| compound | space group | system | theory | remark | transition-state energy E_TS for dissociative adsorption of CO₂ with the RPBE functional [eV] |
|---|---|---|---|---|---|
| TiGa2 | I41/amd | (116) surface | RPBE | on (116), C next to Ga and Ti, O to Ti, at a higher saddle than the lowest, with the bond at 1.34 Å | 0.33 |
| Th₅Y | Cmmm | (131)-oriented surface | RPBE | on (131), next to Th and Y, at a higher saddle than the lowest, with the bond at 1.31 Å | -1.49 |
| AlGaSb₂ | P4̄m2 | (112)-oriented surface | RPBE | on (112), C next to Ga, O to Al, at a higher saddle than the lowest, with the bond at 1.39 Å | 1.79 |